Computed values

Compound & Case & Functional & Remark & ΔE$_{diss}$(0 K) [eV] \\
\hline
gas-phase cleavage of the parent ion TiF(NH$_3$)⁺ into the fragment ion Ti(NH$_3$)⁺ and atomic F & - & ωB97M-V//ωB97X-D3(BJ) & not checked against measurements & 5.65 \\
gas-phase cleavage of the parent ion AlHBr$_2$⁺ into the fragment ion AlBr$_2$⁺ and atomic H & - & ωB97M-V//ωB97X-D3(BJ) & not checked against measurements & 0.72 \\
gas-phase dissociation ReO2(NMe2)⁺ → ReO2⁺ + NMe2 & - & ωB97M-V//ωB97X-D3(BJ) & not checked against measurements; a ground state's spin is unsure & 5.32 \\
reaction GaF⁺(g) → Ga(g) + F⁺(g) & - & ωB97M-V//ωB97X-D3(BJ) & not checked against measurements & 12.77 \\
gas-phase dissociation SiMe3Cl⁺ → SiMe3 + Cl⁺ & - & ωB97M-V//ωB97X-D3(BJ) & not checked against measurements & 8.37 \\
gas-phase dissociation MeCH=NH⁺ → CH2CHNH + H⁺ & parent molecule: ethanimine & ωB97M-V//ωB97X-D3(BJ) & not checked against measurements & 7.96 \\
the gas-phase dissociation TeI⁺ → Te⁺ + I & - & ωB97M-V//ωB97X-D3(BJ) & not checked against measurements & 2.21 \\
the gas-phase dissociation SnF3⁺ → SnF2⁺ + F & - & ωB97M-V//ωB97X-D3(BJ) & not checked against measurements & 3.48 \\
F⁻ + ClF dissociation channel of isolated ClF$_2$⁻ & - & ωB97M-V//ωB97X-D3(BJ) & not checked against measurements & 2.05 \\
gas-phase dissociation IrCp(NCMe)⁺ → IrCp⁺ + MeCN & NCMe: acetonitrile & ωB97M-V//ωB97X-D3(BJ) & not checked against measurements & 2.53 \\
the gas-phase dissociation GaH(NH2)2⁺ → GaH(NH2)⁺ + NH2 & - & ωB97M-V//ωB97X-D3(BJ) & not checked against measurements & 1.70 \\
gas-phase dissociation tBuBr⁻ (in loosely held pieces) → CH3CBr(CH2)CH3⁻ (as loosely held pieces) + H & parent molecule: tert-butyl bromide & ωB97M-V//ωB97X-D3(BJ) & not checked against measurements & 1.51 \\
gas-phase dissociation SnMe(vinyl)⁺ → Sn(vinyl) + CH3⁺ & - & ωB97M-V//ωB97X-D3(BJ) & not checked against measurements & 4.44 \\
gas-phase dissociation CF2Cl2⁻ (much stretched) → CF2Cl⁻ + Cl & - & ωB97M-V//ωB97X-D3(BJ) & not checked against measurements & 2.05 \\
gas-phase dissociation Ru(CO)3(PMe3)⁻ → Ru(CO)3⁻ + PMe3 & - & ωB97M-V//ωB97X-D3(BJ) & not checked against measurements & 1.59 \\
the gas-phase dissociation CF3CO⁻ → CF2CO⁻ (rearranged) + F & parent molecule: trifluoroacetyl radical & ωB97M-V//ωB97X-D3(BJ) & not checked against measurements & 4.11 \\
gas-phase dissociation InCl(NEtMe)⁺ (rearranged) → InCl + NEtMe⁺ (rearranged) & - & ωB97M-V//ωB97X-D3(BJ) & not checked against measurements; the ion is at best metastable & -1.32 \\
gas-phase dissociation SiH2Me⁻ → SiH2⁻ + CH3 & - & ωB97M-V//ωB97X-D3(BJ) & not checked against measurements & 2.86 \\
the gas-phase dissociation PFBr2⁺ → PFBr⁺ + Br & - & ωB97M-V//ωB97X-D3(BJ) & not checked against measurements & 1.44 \\
I⁻ + TaI$_3$ dissociation channel of isolated TaI$_4$⁻ & - & ωB97M-V//ωB97X-D3(BJ) & not checked against measurements; a ground state's spin is unsure & 2.66 \\
the gas-phase dissociation SFBr⁺ → SF + Br⁺ & - & ωB97M-V//ωB97X-D3(BJ) & not checked against measurements & 4.48 \\
gas-phase cleavage of the parent ion SnH$_2$F⁺ into the fragment ion SnHF⁺ and atomic H & - & ωB97M-V//ωB97X-D3(BJ) & not checked against measurements & 2.86 \\
gas-phase dissociation Ti(MeCp)I3⁻ → TiI3⁻ + MeCp & - & ωB97M-V//ωB97X-D3(BJ) & not checked against measurements; far from the other functionals & 3.22 \\
gas-phase dissociation Nb(vinyl)Cl4⁺ (rearranged) → Nb(vinyl)Cl3⁺ (rearranged) + Cl & - & ωB97M-V//ωB97X-D3(BJ) & not checked against measurements & 2.01 \\